According to harmonic transition-state theory on RPBE//rev-vdW-DF2, the reaction Si2H6* + Br* → SiH3SiH2* + HBr* on Si-terminated tetragonal MoSi2(112) (remark: a lower path, on which other bonds change too, may exist) has a log10 of the forward rate constant in s⁻¹ at 200 °C, per site at unit coverages of -2.3, a log10 of the forward rate constant in s⁻¹ at 300 °C, per site at unit coverages of 0.3, a log10 of the forward rate constant in s⁻¹ at 400 °C, per site at unit coverages of 2.0 and a log10 k_b (s⁻¹ per site, unit coverages) at 300 °C of 5.5.
According to harmonic transition-state theory on r2SCAN+rVV10//rev-vdW-DF2, CH3NH2(ads) → CH3(ads) + NH2(ads) on mixed-terminated (N/Ti) TiN(100) (remark: the same calculation in rev-vdW-DF2 missed its lab check on barriers) has a log10 k_f(200 °C) in s⁻¹ of -5.9, a log10 k_f(300 °C) in s⁻¹ of -2.5, a log10 k_f(400 °C) in s⁻¹ of -0.1, a log10 k_b (s⁻¹ per site, unit coverages) at 300 °C of -5.6 and a log10 of the reactive uptake coefficient per gas-surface collision at T = 300 °C of -10.0.
According to harmonic transition-state theory on optB88-vdW//rev-vdW-DF2, the elementary step BHOC(CH3)(CHC(CH3)(O))(ads) → acac(ads) + BH(ads) on the Ir(111) surface (acac: acetylacetonate) (remark: the same calculation in rev-vdW-DF2 missed its lab check on barriers) has a log10 k_f(200 °C) in s⁻¹ of 5.1, a log10 k_f(300 °C) in s⁻¹ of 6.5, a log10 k_f(400 °C) in s⁻¹ of 7.5 and a log10 k_b (s⁻¹ per site, unit coverages) at 300 °C of 7.5.
According to harmonic transition-state theory on r2SCAN+rVV10//rev-vdW-DF2, the elementary step Ti(N(CH3)2)2Cl2* + AlCl3* → Ti(N(CH3)2)2Cl* + AlCl4* over the Al-terminated (110) surface of γ-TiAl (remark: the same calculation in rev-vdW-DF2 missed its lab check on barriers; the slab's lower magnetic state isn't used; further bonds break past the saddle) has a log10 of the forward rate constant in s⁻¹ at 200 °C, per site at unit coverages of 1.6, a log10 of the forward rate constant in s⁻¹ at 300 °C, per site at unit coverages of 3.5, a log10 of the forward rate constant in s⁻¹ at 400 °C, per site at unit coverages of 4.9 and a log10 k_b (s⁻¹ per site, unit coverages) at 300 °C of 6.7.
According to harmonic transition-state theory on rev-vdW-DF2, the surface step NH2* + O* → NH* + OH* on the (321) face of molybdenum (remark: this method missed its lab check on barriers) has a log10 of the forward rate constant in s⁻¹ at 200 °C, per site at unit coverages of 2.5, a log10 of the forward rate constant in s⁻¹ at 300 °C, per site at unit coverages of 4.3, a log10 of the forward rate constant in s⁻¹ at 400 °C, per site at unit coverages of 5.5 and a log10 k_b (s⁻¹ per site, unit coverages) at 300 °C of 7.1.
At the harmonic transition-state theory on r2SCAN+rVV10//rev-vdW-DF2 level, the elementary step SiH2CH2CHCH2* + * → SiHCH2CHCH2* + H* on NiSi2(111) with Si termination (remark: the same calculation in rev-vdW-DF2 missed its lab check on barriers; the saddle is mainly another motion than the bond's breaking) shows a log10 k_f(200 °C) in s⁻¹ of 5.4, a log10 k_f(300 °C) in s⁻¹ of 6.7, a log10 k_f(400 °C) in s⁻¹ of 7.6 and a log10 k_b (s⁻¹ per site, unit coverages) at 300 °C of 3.9.
At the harmonic transition-state theory on RPBE//rev-vdW-DF2 level, the reaction CCC* → C2* + C* on Al/Co-terminated CoAl(110) (remark: the program warned about an electronic state) shows a log10 k_f(200 °C) in s⁻¹ of -2.2, a log10 k_f(300 °C) in s⁻¹ of 0.4, a log10 k_f(400 °C) in s⁻¹ of 2.2 and a log10 k_b (s⁻¹ per site, unit coverages) at 300 °C of 2.4.
According to harmonic transition-state theory on r2SCAN+rVV10//rev-vdW-DF2, the reaction cyclo[CH2CHCHCHCHCH]* → C6H6* + H* on Si-terminated C49-TiSi2(021) (axes a < c < b) (remark: the same calculation in rev-vdW-DF2 missed its lab check on barriers; the surface itself rearranges) has a log10 k_f(200 °C) in s⁻¹ of 3.1, a log10 k_f(300 °C) in s⁻¹ of 5.2 and a log10 k_f(400 °C) in s⁻¹ of 6.6.
At the harmonic transition-state theory on RPBE//rev-vdW-DF2 level, the reaction RuCl2(CO)3* → RuCl2(CO)2* + CO* on Ru(0001) (remark: it probably has a faster way to split; further bonds break past the saddle) shows a log10 k_f(200 °C) in s⁻¹ of 10.6, a log10 k_f(300 °C) in s⁻¹ of 10.9, a log10 k_f(400 °C) in s⁻¹ of 11.2, a log10 k_b (s⁻¹ per site, unit coverages) at 300 °C of 5.6 and a log10 of the reactive uptake coefficient per gas-surface collision at T = 300 °C of 0.0.
According to harmonic transition-state theory on optB88-vdW//rev-vdW-DF2, AlH2(N(CH3)3)* → AlH(N(CH3)3)* + H* on Al-terminated RuAl(100) (remark: the same calculation in rev-vdW-DF2 missed its lab check on barriers) has a log10 k_f(200 °C) in s⁻¹ of 4.3, a log10 k_f(300 °C) in s⁻¹ of 5.9, a log10 k_f(400 °C) in s⁻¹ of 7.1 and a log10 k_b (s⁻¹ per site, unit coverages) at 300 °C of 10.4.
At the harmonic transition-state theory on r2SCAN+rVV10//rev-vdW-DF2 level, Co(CO)2(NO)(a) → Co(CO)(NO)(a) + CO(a) on the cobalt (0001) surface (remark: the same calculation in rev-vdW-DF2 missed its lab check on barriers) shows a log10 k_f(200 °C) in s⁻¹ of 8.3, a log10 k_f(300 °C) in s⁻¹ of 8.8 and a log10 k_f(400 °C) in s⁻¹ of 9.2.
At the harmonic transition-state theory on optB88-vdW//rev-vdW-DF2 level, boron-assisted abstraction RhCl(CO)2* + B* → Rh(CO)2* + BCl* on Rh(111) precovered with 23.8 B per nm² (A = 1.01 nm²) (remark: the same calculation in rev-vdW-DF2 missed its lab check on clean surfaces' barriers; the surface itself rearranges; an adsorbed state may be short-lived; it may split as it lands; the layer has a lower arrangement that the search missed; the barrier may be too high, as the path starts above the reactants' lowest state; the layer rearranges into a lower form than its reference; may be too fast, as any rise to the separated fragments isn't counted) shows a log10 of the forward rate constant in s⁻¹ at 200 °C, per site at unit coverages of -6.8, a log10 of the forward rate constant in s⁻¹ at 300 °C, per site at unit coverages of -3.3 and a log10 of the forward rate constant in s⁻¹ at 400 °C, per site at unit coverages of -0.9.
According to harmonic transition-state theory on RPBE//rev-vdW-DF2, Al(CH3CH(CH2)CH3)Br* → Al(CH3CH(CH2)CH3)* + Br* on the Al/Sc-terminated Al3Sc(111) surface has a log10 k_f(200 °C) in s⁻¹ of 11.5, a log10 k_f(300 °C) in s⁻¹ of 11.7, a log10 k_f(400 °C) in s⁻¹ of 11.8 and a log10 k_b (s⁻¹ per site, unit coverages) at 300 °C of 10.9.
At the harmonic transition-state theory on optB88-vdW//rev-vdW-DF2 level, CH2CO(a) → CH2(a) + CO(a) on the tungsten (110) surface (remark: the same calculation in rev-vdW-DF2 missed its lab check on barriers) shows a log10 k_f(200 °C) in s⁻¹ of 5.2, a log10 k_f(300 °C) in s⁻¹ of 6.6, a log10 k_f(400 °C) in s⁻¹ of 7.6, a log10 k_b (s⁻¹ per site, unit coverages) at 300 °C of 4.4 and a log10 of the reactive uptake coefficient per gas-surface collision at T = 300 °C of 0.0.
At the harmonic transition-state theory on RPBE//rev-vdW-DF2 level, the reaction CuI* + Zn* → ZnI* + Cu* on Cu(111) (remark: no saddle, and the path may rise further) shows a log10 of the forward rate constant in s⁻¹ at 200 °C, per site at unit coverages of 10.6, a log10 of the forward rate constant in s⁻¹ at 300 °C, per site at unit coverages of 10.9, a log10 of the forward rate constant in s⁻¹ at 400 °C, per site at unit coverages of 11.1 and a log10 k_b (s⁻¹ per site, unit coverages) at 300 °C of 8.9.
At the harmonic transition-state theory on r2SCAN+rVV10//rev-vdW-DF2 level, the dissociation step *CCCC → *CCC + *C on the Si-terminated (10-12) facet of NbSi2 (remark: the same calculation in rev-vdW-DF2 missed its lab check on barriers; the surface itself rearranges) shows a log10 k_f(200 °C) in s⁻¹ of -3.5, a log10 k_f(300 °C) in s⁻¹ of -0.5 and a log10 k_f(400 °C) in s⁻¹ of 1.6.
According to harmonic transition-state theory on r2SCAN+rVV10//rev-vdW-DF2, TiF4(ad) + Al(N(CH3)2)3(ad) → TiF3(ad) + Al(N(CH3)2)3F(ad) on Al3Ti(110) (Al-terminated) (remark: the same calculation in rev-vdW-DF2 missed its lab check on barriers; only an estimate, as no saddle converged) has a log10 of the forward rate constant in s⁻¹ at 200 °C, per site at unit coverages of -2.2, a log10 of the forward rate constant in s⁻¹ at 300 °C, per site at unit coverages of 0.5 and a log10 of the forward rate constant in s⁻¹ at 400 °C, per site at unit coverages of 2.5.
According to harmonic transition-state theory on rev-vdW-DF2, Ta(NH2)Br5(ads) → Ta(NH)Br5(ads) + H(ads) on ε-TaN(10-11) (N termination) (remark: this method missed its lab check on barriers; a lower path, on which other bonds change too, may exist; the barrier may be far too high, as the path may not begin at the reactant's lowest pose) has a log10 k_f(200 °C) in s⁻¹ of 5.3, a log10 k_f(300 °C) in s⁻¹ of 6.4, a log10 k_f(400 °C) in s⁻¹ of 7.2 and a log10 k_b (s⁻¹ per site, unit coverages) at 300 °C of -6.8.
According to harmonic transition-state theory on optB88-vdW//rev-vdW-DF2, Ni/Si-terminated NiSi(111): SiCl3OC(CH3)(CHC(CH3)(O))* -> SiCl2OC(CH3)(CHC(CH3)(O))* + Cl* (remark: the same calculation in rev-vdW-DF2 missed its lab check on barriers; a lower, chelated state may have been missed; the saddle is mainly another motion than the bond's breaking) has a log10 k_f(200 °C) in s⁻¹ of 1.3, a log10 k_f(300 °C) in s⁻¹ of 3.2 and a log10 k_f(400 °C) in s⁻¹ of 4.5.
According to harmonic transition-state theory on rev-vdW-DF2, the elementary step CH3CH2CH2* + * → CH3CHCH2* + H* on Mo3Si(110) with Si termination (remark: this method missed its lab check on barriers) has a log10 k_f(200 °C) in s⁻¹ of 2.6, a log10 k_f(300 °C) in s⁻¹ of 4.4, a log10 k_f(400 °C) in s⁻¹ of 5.7 and a log10 k_b (s⁻¹ per site, unit coverages) at 300 °C of 10.4.
At the harmonic transition-state theory on RPBE//rev-vdW-DF2 level, the reaction BBB* → B2* + B* on Si-terminated IrSi(011) (axes b < a < c) (remark: the saddle has no imaginary mode on a rigid slab) shows a log10 k_f(200 °C) in s⁻¹ of 5.9, a log10 k_f(300 °C) in s⁻¹ of 7.1, a log10 k_f(400 °C) in s⁻¹ of 8.0 and a log10 k_b (s⁻¹ per site, unit coverages) at 300 °C of 9.1.
At the harmonic transition-state theory on optB88-vdW//rev-vdW-DF2 level, SiH2CH3* → SiHCH3* + H* on Si-terminated TiSi(210) (b < c < a) (remark: the same calculation in rev-vdW-DF2 missed its lab check on barriers) shows a log10 k_f(200 °C) in s⁻¹ of 10.7, a log10 k_f(300 °C) in s⁻¹ of 11.2, a log10 k_f(400 °C) in s⁻¹ of 11.5 and a log10 k_b (s⁻¹ per site, unit coverages) at 300 °C of 12.2.
At the harmonic transition-state theory on RPBE//rev-vdW-DF2 level, the surface step CH3CH* + O* → CH2CH* + OH* on the (111) face of nickel shows a log10 of the forward rate constant in s⁻¹ at 200 °C, per site at unit coverages of -0.8, a log10 of the forward rate constant in s⁻¹ at 300 °C, per site at unit coverages of 1.5, a log10 of the forward rate constant in s⁻¹ at 400 °C, per site at unit coverages of 3.2 and a log10 k_b (s⁻¹ per site, unit coverages) at 300 °C of 4.4.
According to harmonic transition-state theory on rev-vdW-DF2, the elementary step *NH → *H + *N on the Al/Ni-terminated (110) surface of NiAl (remark: this method missed its lab check on barriers) has a log10 k_f(200 °C) in s⁻¹ of -3.5, a log10 k_f(300 °C) in s⁻¹ of -0.5, a log10 k_f(400 °C) in s⁻¹ of 1.6 and a log10 k_b (s⁻¹ per site, unit coverages) at 300 °C of 1.9.